Simulation summary

r2SCAN ΔSCF on r2SCAN+rVV10 geometries run on clean NiAl(110) surface, surface Ni atom (bonded to 6 Al and 4 Ni, and to C of the adsorbate; level with the adsorbate-free surface's top heavy atom) beside intact adsorbed MgCp2, surface coverage 1.08 nm⁻² (remark: its lab check passed, but had no case like this; partly dissociated, with a bond stretched by over 18%) finished: core-level Ni 2p3/2 binding energy (from the Fermi level, calibrated to one measured line) = 852.75 eV, core-level Ni 2p3/2 binding-energy shift (relative to the substrate's own line) = -0.12 eV, initial-state part of the Ni 2p3/2 shift (relative to the substrate's own line) = -0.06 eV, final-state (screening) part of the Ni 2p3/2 shift (relative to the substrate's own line) = -0.06 eV
RPBE ΔSCF on r2SCAN+rVV10 geometries run on bare (010) surface of NiSi (space group Pnma, b < a and b < c), surface Ni atom (bonded to 5 Si, and to N of the adsorbate; 1.7 Å below the adsorbate-free surface's top heavy atom) beside reacted NO (split into N (on Ni and Si) and O (on Si)), surface coverage 0.89 nm⁻² (remark: its lab check passed, but had no case like this; the thin slab distorts; the surface is metastable, as it has a lower form; its calibration, in a metal, may not carry over; other products may be lower) finished: core-level Ni 2p3/2 binding energy (from the Fermi level, calibrated to one measured line) = 853.20 eV